r2SCAN+rVV10 gives ordered Sn₀.₂₅Ge₀.₇₅S (Pm) (at 600 K) a lattice thermal conductivity (a) of 1.2 W/(m K), a lattice thermal conductivity (b) of 3.4 W/(m K) and a lattice thermal conductivity (c) of 0.74 W/(m K).
r²SCAN predicts that Li2B2S5 (Cmcm) (at 300 K) has a lattice thermal conductivity (a) of 2.5 W/(m K), a lattice thermal conductivity (b) of 1.8 W/(m K) and a lattice thermal conductivity (c) of 2.5 W/(m K).
r2SCAN+U gives NiV₂Te₂O₁₀ (P1̄) (at 600 K) a lattice thermal conductivity of 2.4 W/(m K), an isotopically pure lattice thermal conductivity of 2.4 W/(m K), a lattice thermal conductivity in 100 nm grains of 2.1 W/(m K), a lattice thermal diffusivity of 0.75 mm²/s, an isochoric heat capacity of 3.18 MJ/(m³ K) and a heat capacity weighted anharmonic linewidth percent of frequency of 4.6.
r²SCAN gives Na₂MgCl₄ (sodium magnesium chloride) (Pbam) (at 300 K) a lattice thermal conductivity (a) of 0.99 W/(m K), a lattice thermal conductivity (b) of 1.0 W/(m K) and a lattice thermal conductivity (c) of 2.0 W/(m K).
r2SCAN+rVV10 gives GaCrSe₃ (gallium chromium selenide) (Cmc2₁) (at 600 K) a lattice thermal conductivity (a) of 8.6 W/(m K), a lattice thermal conductivity (b) of 0.72 W/(m K) and a lattice thermal conductivity (c) of 6.1 W/(m K).
r²SCAN gives ordered Mg₀.₁₂₅Cd₀.₈₇₅O (P3m1) (at 300 K) a lattice thermal conductivity (a) of 5.6 W/(m K), a lattice thermal conductivity (b) of 5.6 W/(m K) and a lattice thermal conductivity (c) of 7.7 W/(m K).
r²SCAN predicts that Ca₂AgRuO₆ (calcium silver ruthenium oxide) (R3) (at 300 K) has a lattice thermal conductivity (a) of 3.7 W/(m K), a lattice thermal conductivity (b) of 3.7 W/(m K) and a lattice thermal conductivity (c) of 3.3 W/(m K).
r2SCAN+U gives Ba₃NiTa₂O₉ (barium nickel tantalum oxide) (P3̄m1) (at 600 K) a lattice thermal conductivity (a) of 3.4 W/(m K), a lattice thermal conductivity (b) of 3.4 W/(m K) and a lattice thermal conductivity (c) of 2.8 W/(m K).
r2SCAN+rVV10 predicts that Cs₂WS₄ (cesium tungsten sulfide) (Pnma) (at 300 K) has a lattice thermal conductivity of 0.45 W/(m K), an isotopically pure lattice thermal conductivity of 0.45 W/(m K), a lattice thermal conductivity in 100 nm grains of 0.39 W/(m K), a lattice thermal diffusivity of 0.39 mm²/s, an isochoric heat capacity of 1.15 MJ/(m³ K) and a heat capacity weighted anharmonic linewidth percent of frequency of 5.4.
r²SCAN predicts that tetragonal Nb₅Ge₃ (at 600 K) (remark: metallic, and in good metals electrons carry most of the heat; by r2SCAN, their part is 21 W/(m K) at 300 K; the lattice part leaves out scattering by electrons, so may be too high) has a lattice thermal conductivity (a) of 4.7 W/(m K), a lattice thermal conductivity (b) of 4.7 W/(m K) and a lattice thermal conductivity (c) of 4.5 W/(m K).
r²SCAN gives apatite-type Ba₅Os₃O₁₅Cl (at 300 K) a lattice thermal conductivity (a) of 0.81 W/(m K), a lattice thermal conductivity (b) of 0.81 W/(m K) and a lattice thermal conductivity (c) of 1.0 W/(m K).
r2SCAN+rVV10 gives Sr₃Ge₂P₄ (P2₁/c) (at 300 K) a lattice thermal conductivity (a) of 4.4 W/(m K), a lattice thermal conductivity (b) of 4.0 W/(m K) and a lattice thermal conductivity (c) of 5.2 W/(m K).
r²SCAN predicts that ZnGaAlSe4 (I-4) (at 300 K) has a lattice thermal conductivity (a) of 7.6 W/(m K), a lattice thermal conductivity (b) of 7.6 W/(m K) and a lattice thermal conductivity (c) of 11 W/(m K).
r²SCAN predicts that Sr2CrPaS6 (P21/c) (at 600 K) has a lattice thermal conductivity (a) of 1.1 W/(m K), a lattice thermal conductivity (b) of 1.3 W/(m K) and a lattice thermal conductivity (c) of 1.2 W/(m K).
r²SCAN gives Ca₂P₂S₆ (P2₁/c) (at 300 K) a lattice thermal conductivity (a) of 1.4 W/(m K), a lattice thermal conductivity (b) of 1.4 W/(m K) and a lattice thermal conductivity (c) of 1.2 W/(m K).
r²SCAN gives Cu₂MgMnS₄ (copper magnesium manganese sulfide) (I4̄2m) (at 300 K) (remark: metallic, and in good metals electrons carry most of the heat; the lattice part leaves out scattering by electrons, so may be too high) a lattice thermal conductivity of 8.4 W/(m K), an isotopically pure lattice thermal conductivity of 8.5 W/(m K), a lattice thermal conductivity in 100 nm grains of 4.3 W/(m K), a lattice thermal diffusivity of 4.3 mm²/s, an isochoric heat capacity of 1.94 MJ/(m³ K) and a heat capacity weighted anharmonic linewidth percent of frequency of 2.2.